Simulation summary

crystal	case	functional	remark	result
4H-silicon carbide	substitutional Sc on the C site, polytype 4H, h site, charge q = +1, relaxed off-site into a configuration resembling Sc_i–V_C	DFT (PBEsol)	from a small supercell, whose images affect the defect strongly	Sc–C distance for the 2 nearest C atoms among the neighbors of Sc and of its initial site 2.18 angstrom; Sc–C stretching force constant for the 2 nearest C atoms among the neighbors of Sc and of its initial site 7.8 eV/Å²; interatomic distance between Sc and the closest of the silicon atoms neighboring it or its unrelaxed position 2.25 angstrom; k_stretch(Sc–Si) for the Si closest to Sc among those adjacent to it or to its initial site 15.8 eV/Å²; Sc–Si distance for the 2nd to 3rd nearest Si atoms among the neighbors of Sc and of its initial site 2.36 angstrom; spring constant for stretching between scandium and each of the 2nd through 3rd closest silicon atoms adjacent to it or to its initial position 12.0 eV/Å²
antipolar o-Hf0.5Zr0.5O2 (Pbca) with 6.25% Al cation substitution compensated by 1.56% vacancies on the O sublattice	fully relaxed, single Hf15Zr15Al2O63 SQS	r²SCAN+rVV10	not checked against measurements	E − E_Pca2_1 -0.3 meV per formula unit
clean mixed-dimer InP(001)-(2×4) surface	reaction Ga(C2H5)3(g) → Ga(C2H5)2* + C2H5* (dissociative adsorption; Ga(C2H5)2 goes to the P atom and C2H5 to the In atom) at the two atoms of one dimer (bare In and bare P), 2.77 nm² supercell	r²SCAN+rVV10	-	difference in zero-point energy between the transition state and the adsorbed state -0.01 eV; ZPE correction to the apparent activation barrier, measured from the separated reactants -0.01 eV; zero-point vibrational contribution to ΔE_ads in the pre-reaction state 0.00 eV; ΔE_ZPE of the product state, referenced to the separated reactants 0.01 eV
adsorbate-free Ru (0001) facet	O atom (in OH; bonded to H, and to 3 Ru of the surface) of the adsorbed product of the step H2O → OH* + H* (H2O dissociates at a bond to H), θ = 0.99 nm⁻²	PBEsol ΔSCF on r²SCAN+rVV10 geometries	the product may have lower forms	binding energy Eb of the oxygen 1s level with respect to the Fermi energy after calibration to one experimental line 531.62 eV
Si(001)-(2×1) surface terminated with hydrogen except at the reaction site	band of the rock of SiH2 bonded to two Si (one mode per cell) at the reacting site before the step Cl* + H* → HCl(g) (with both atoms from the first of two neighbouring top atoms that aren't dimerised (SiH-Cl and SiH-H); each site atom also has an outer H), 2.4 nm² surface cell	rev-vdW-DF2	not checked against measurements; less sure, as it couples to atoms that were held	infrared intensity per cell for polarization perpendicular to the surface 0.0 km/mol
am-Ga2O3	Ga atom (bonded to 4 O at 1.82 to 1.91 Å) (the lower in coupling of 2 such), undefected host, quenched structure no. 2	r²SCAN with semicore states	such values missed their lab check; a learned potential made the glass	⁷¹Ga quadrupolar coupling constant C_Q 13.9 MHz
Mo_5 cluster on monolayer MoTe2	unreacted with the surface	r²SCAN+rVV10	this method missed its lab check; the flat form isn't level	energy of the heaped or upright form less the flat-lying form -1.52 eV
amorphous In-Zn-O with In:Zn = 5:1	In atom (neighbours O at 2.13, 2.19, 2.20, 2.23 and 2.32 Å; nearest metal In at 3.06 Å; 1.85 Å from the defect) with the most spin in its sphere at an O vacancy (charge +1; the missing O was bonded to 3 In; nearest metals In at 1.9 Å, In at 2.0 Å, In at 2.1 Å, In at 3.5 Å and In at 3.8 Å)	LAK on r²SCAN geometries	not checked against measurements; a learned potential made the glass; it may ionize in a larger cell; the isotropic part lacks core polarization; this form is never the stable one in HSE06	¹¹⁵In Fermi contact hyperfine coupling 1298 MHz; smallest-magnitude principal value of the ¹¹⁵In hyperfine tensor 1252 MHz; principal hyperfine parameter Aii of ¹¹⁵In (second largest in magnitude) 1254 MHz; ¹¹⁵In hyperfine interaction along the principal axis of strongest coupling 1386 MHz
interstitial O in amorphous In-Ga-Zn oxide (In:Ga:Zn = 3:1:2)	at a site where it rests at charge 0 as a peroxide ion, with O bonded to Ga at 1.89 Å, In at 2.25 Å, and O bonded to In at 2.29 Å, In at 2.31 Å, Fermi level at the conduction band minimum, against ½O2	HISS	a learned potential made the glass; not checked against measurements, and a related check on crystals missed; a single hole may be bound too weakly; one site in one model; a lower form of another sort isn't counted	E_form, charge state -1 0.36 eV
aqueous cleavage of the Si-Si bond of SiH-Si under the dimer of a nine-atom cage cut from Si(100) and capped with H (a cluster model of silicon) by HF	with 3 extra water molecules treated explicitly, 1 mol L⁻¹ etchant, direct pathway involving no adduct	ωB97M-V/SMD//B3LYP-D4	this method missed its lab check; no saddle was found, so a constrained structure stands in for it	electronic energy of the first transition state relative to the separated reactants (Si-F forms, Si-Si breaks and 2 H transfers) 67.3 kJ/mol
bare, unpassivated (110) NiAl	surface Al atom (bonded to 6 Ni and 4 Al, and to Ni of the adsorbate; level with the adsorbate-free surface's top heavy atom; one of 2 alike) beside intact adsorbed Ni(CO)4, θ = 1.08 nm⁻²	r²SCAN ΔSCF on r²SCAN+rVV10 geometries	its lab check passed, but had no case like this; partly dissociated, with a bond stretched by over 18%; its calibration, in a metal, may not carry over; at best metastable, as a reacted form is lower	binding energy Eb of the aluminum 2p3/2 level with respect to the Fermi energy after calibration to one experimental line 72.59 eV
the gas-phase reaction GeH3(NEtMe) → GeH3 + NEtMe	-	a collision-limit estimate on ωB97M(2)//PBE0-D3(BJ)	not checked against measurements	log10 of the upper-bound first-order rate constant (s⁻¹) in the high-pressure limit at 200 °C -14.4; log10 of the upper-bound first-order rate constant (s⁻¹) in the high-pressure limit at 300 °C -8.6; log10 of the upper-bound first-order rate constant (s⁻¹) in the high-pressure limit at 400 °C -4.6
Sc substituting for Ga paired with an N vacancy at the 180° domain wall on (21-30) in wurtzite GaN	IDB*, kink density 1 per 2.5 cells, wall displacement via kink migration, defect charge state q = +1, located at (0.333, 0.667, 0) and (0.333, 0.667, -0.5) in the non-polar reference (parent) cell, wall coverage one per 87 Å²	HSE06 on r²SCAN+rVV10 geometries	not checked against measurements	activation energy for motion of an equal area of pristine domain wall 1.137 eV
amorphous In-Zn oxide (In:Zn = 1:1)	O atom (bonded to 3 In; 3.77 Å from the defect) at an O vacancy (charge +2; the missing O was bonded to 4 In; nearest metals In at 2.3 Å, In at 2.3 Å, In at 2.3 Å, In at 2.5 Å and In at 3.3 Å)	HSE06 on r²SCAN geometries	such values missed their lab check; a learned potential made the glass; the structure isn't a minimum in HSE06; includes a lasting rearrangement of the glass	¹⁷O quadrupolar coupling constant C_Q 5.19 MHz
elementary step CH3C* + * → CH3* + C* on Ir(211)	-	r²SCAN+rVV10//rev-vdW-DF2	the same calculation in rev-vdW-DF2 missed its lab check	energy barrier for the surface reaction from the adsorbed initial state 1.51 eV
zinc blende AlN with Ca on 8.33% of the cation sites and Ta on 4.17% of the cation sites	stress-free, one quasi-random Al42Ca4Ta2N48 cell	r²SCAN+rVV10	not checked against measurements	relative energy with respect to the wurtzite phase 105.3 meV per formula unit